Simulation summary

## amorphous HfAl2O5, reaction Al-O + H2O → Al-OH + H-O of one molecule with one Al-O bond, at one 1.71 Å bond picked for a low transition state, with the attacked Al bonded to 4 O, and the leaving O to 2 Al and 1 Hf at angles of 123° and 128° to the bond
transition-state theory on r2SCAN+rVV10 results
remark: not checked against measurements; a learned potential made the glass; other bonds change too; the attacked bond doesn't fully break; no tunnelling or back reaction
decadic logarithm of the kinetic prefactor in s⁻¹ with the zero-point vibrational term at 25 °C: 14.2
decadic logarithm of the kinetic prefactor in s⁻¹ with the zero-point vibrational term at 400 °C: 13.6
decadic logarithm of the kinetic prefactor in s⁻¹ with the zero-point vibrational term at 900 °C: 13.5

## biaxially strained (−1.5%) clean Si(001)-(2×1), reaction In (adatom) + Si (top layer) → In (top layer) + Si (adatom) (an adatom's exchange into the top layer), 2.29 nm² supercell
RPBE//r2SCAN+rVV10 results
remark: not checked against measurements
E_rxn: 1.05 eV